Calculated properties

The germanium–germanium complex (Ge_La–Ge_La) in A-type La2O3 (charge +1, spin 1/2, about C1 symmetry, nucleus: La with 7 O at 2.31 to 3.03 Å, 4.89 Å from the atom with the most spin) was studied in HSE (remark: this charge is never the stable one; the isotropic part lacks core polarization), where its A_iso(¹³⁹La) equals 13.0 MHz and its anisotropic HF constant b of ¹³⁹La (defined by A∥ = a + 2b) equals 2.37 MHz.